DFT results

compound, symmetry, functional, remark, result
hexagonal InGaO3(11-20) deposited on cubic RuSe2(100), -, r²SCAN+rVV10 with HSE06 band edges, -, valence-band offset (InGaO3 minus RuSe2) -1.27 eV; conduction-band offset (InGaO3 minus RuSe2) 0.804 eV
cubic MgSe(100) deposited on orthorhombic Sr2Si(001), -, r²SCAN+rVV10 with HSE06 band edges, -, valence-band offset (MgSe minus Sr2Si) -2.18 eV; conduction-band offset (MgSe minus Sr2Si) -0.435 eV
face-centered cubic Rh(111)/α-B6O(0001) stack, -, r²SCAN+rVV10, -, shortest interatomic distance across the interface 2.07 Å; interfacial dipole shift -0.238 eV
hexagonal PbI2(0001) [4H polytype]/cubic Ge(111) stack, -, r²SCAN+rVV10, -, work of separation per unit area 0.265 J/m^2; shortest interatomic distance across the interface 3.22 Å; interfacial dipole shift -0.496 eV
In0.3125Al0.3125Ga0.375N/Al0.3125Ga0.6875N on ZnO(10−10), -, HSE06 with spin–orbit coupling, this method failed a lab check: barrier for holes, valence-band offset (In0.3125Al0.3125Ga0.375N minus Al0.3125Ga0.6875N) 0.0702 eV
"orthorhombic PdS2(001)/tetragonal AlInP2(112) [zincblende (110)] stack, coincidence cell 2", -, r²SCAN+rVV10, -, work of separation per unit area 0.348 J/m^2; shortest interatomic distance across the interface 2.16 Å; interfacial dipole shift 0.349 eV
cubic MgRh2O4(111) deposited on hexagonal InGaO3(0001), -, r²SCAN+rVV10 with HSE06 band edges, -, valence-band offset (MgRh2O4 minus InGaO3) 1.23 eV; conduction-band offset (MgRh2O4 minus InGaO3) 1.05 eV
"3C-Ag(111)/tetragonal Ga2Te5(121) interface, coincidence cell 2", -, r²SCAN+rVV10 with HSE06 band edges, this method failed a lab check: a barrier's change between two metals on one substrate, Ec − EF at the interface 0.729 eV; EF − Ev at the interface 0.766 eV
tetragonal Sr2TiO4(001) deposited on cubic PbS(100), -, r²SCAN+rVV10 with HSE06 band edges, -, valence-band offset (Sr2TiO4 minus PbS) -1.59 eV; conduction-band offset (Sr2TiO4 minus PbS) 1.50 eV
bilayer with HfSe3 on top of SnSe2, -, r²SCAN+rVV10, -, binding energy per unit area 14.4 meV/Å²; separation between the two sheets 3.54 Å; dipole-induced potential step at the interface -0.0868 eV
hexagonal Nb4AlC3(0001)/cubic GeTe(111) stack, -, r²SCAN+rVV10, -, shortest interatomic distance across the interface 2.68 Å; interfacial dipole shift 0.371 eV
Hg0.1875Zn0.25Cd0.5625S–Ge heterointerface (substrate: GaAs(110)), -, HSE06 with spin–orbit coupling, -, valence-band offset (Hg0.1875Zn0.25Cd0.5625S minus Ge) -1.67 eV; calculated band gap of Hg0.1875Zn0.25Cd0.5625S 1.90 eV; calculated band gap of Ge 0.711 eV
HfO2(−111) (baddeleyite structure)/TiAl(101) interface, -, r²SCAN+rVV10 with HSE06 band edges, -, Ec − EF at the interface 1.58 eV
orthorhombic Hf3Co2Zn3, No. 63, DFT-r2SCAN, -, net magnetic moment μ 0.0 Bohr magnetons per atom
cubic FeCo(110)/layered hexagonal MgMoN2(10-12) interface, -, r²SCAN+rVV10 with HSE06 band edges, this method failed a lab check: a barrier's change between two metals on one substrate, Ec − EF at the interface 1.17 eV; EF − Ev at the interface 0.108 eV
Ba0.5Pb0.5SnO3–La0.5Bi0.5In0.25Lu0.75O3 heterointerface (substrate: SrZrO3(001)), -, a dielectric-dependent hybrid with spin–orbit coupling, this method failed a lab check: barrier for electrons, conduction-band offset (La0.5Bi0.5In0.25Lu0.75O3 minus Ba0.5Pb0.5SnO3) 1.88 eV
"CrB-type TaB(010)/tetragonal MnO2(100) stack, coincidence cell 2", -, r²SCAN+rVV10, -, shortest interatomic distance across the interface 1.92 Å; interfacial dipole shift -2.63 eV
cubic ZrN(100)/cubic InSb(100) interface, -, r²SCAN+rVV10 with HSE06 band edges, this method failed a lab check: a barrier's change between two metals on one substrate, Ec − EF at the interface -0.0741 eV; EF − Ev at the interface 0.163 eV
MoN(0001) (δ-MoN type)/TiN(001) interface, -, r²SCAN+rVV10, -, interface separation energy 2.41 J/m^2; work of adhesion Wad (at most 2γ_metal) 2.41 J/m^2; wetting angle θ 69.3 deg; separation between the metal and substrate slabs 1.90 Å
Pmc21 AlGaN2(010) [wurtzite (10-10)] on P4bm Ba2TiSi2O8(110), -, r²SCAN+rVV10, -, work of separation per unit area 1.48 J/m^2; shortest interatomic distance across the interface 1.87 Å; interfacial dipole shift 0.135 eV
monoclinic Lu2SiO5(20-1)/hexagonal WSe2(0001) stack, -, r²SCAN+rVV10, -, work of separation per unit area 0.383 J/m^2; shortest interatomic distance across the interface 2.74 Å; interfacial dipole shift 0.141 eV
I4/mmm Ca4Bi2O(001) on R-3m MgAl2Se4(0001), -, r²SCAN+rVV10, -, work of separation per unit area 0.258 J/m^2; shortest interatomic distance across the interface 3.54 Å; interfacial dipole shift 0.170 eV
MgO(110) (rock salt type)/Os(0001) interface, -, r²SCAN+rVV10, -, separation between the metal and substrate slabs 2.17 Å
In0.5Ga0.5As–Zn0.5Cd0.5Se heterointerface (substrate: InP(110)), -, HSE06 with spin–orbit coupling, this method failed a lab check: barrier for electrons, conduction-band offset (Zn0.5Cd0.5Se minus In0.5Ga0.5As) 0.183 eV
trigonal Ni2In3(0001)/cubic YIr2(100) stack, -, r²SCAN+rVV10, -, work of separation per unit area 3.13 J/m^2; shortest interatomic distance across the interface 2.47 Å; contact potential difference 0.552 eV
orthorhombic PrScO3(100)/cubic Si(110) stack, -, r²SCAN+rVV10, -, work of separation per unit area 1.94 J/m^2; shortest interatomic distance across the interface 1.73 Å; interfacial dipole shift -1.77 eV
hexagonal Zn(0001)/trigonal BaMg2Bi2(0001) interface, -, r²SCAN+rVV10 with HSE06 band edges, this method failed a lab check: a barrier's change between two metals on one substrate, Ec − EF at the interface 0.765 eV
anosovite-type Ta3N5(110) deposited on scheelite-type CaWO4(001), -, r²SCAN+rVV10 with HSE06 band edges, -, valence-band offset (Ta3N5 minus CaWO4) 2.87 eV; conduction-band offset (Ta3N5 minus CaWO4) -0.480 eV
"P63/mmc Re(0001) on R-3c Cr2O3(01-12), fit 2", -, r²SCAN+rVV10, -, shortest interatomic distance across the interface 2.08 Å; interfacial dipole shift 0.865 eV
cubic CaO(100) deposited on cubic BeSe(100), -, r²SCAN+rVV10 with HSE06 band edges, -, valence-band offset (CaO minus BeSe) -1.97 eV; conduction-band offset (CaO minus BeSe) 0.00838 eV
monoclinic La2Ti2SiO9, No. 12, DFT-r2SCAN, -, minimum coincidence cell area A_min on Si(111) (misfit ≤ 2%) 128 Å²; lattice mismatch strain with Si(111) at the best simple match 16.1 %
orthorhombic InS(010)/rhombohedral Sr2NI(10-14) stack, -, r²SCAN+rVV10, -, work of separation per unit area 0.916 J/m^2; shortest interatomic distance across the interface 2.30 Å; interfacial dipole shift 3.43 eV